| Crystal | Symmetry | Functional | Remark | ΔE_mix vs. Immm Sc2Pd2Zn and Immm Sc2Pt2Zn [meV/atom] |
|---|---|---|---|---|
| Sc2PdPtZn | Cm, No. 8 | r2SCAN+SOC | doubtful: it includes the strain energy of another functional's geometry | -9.19 |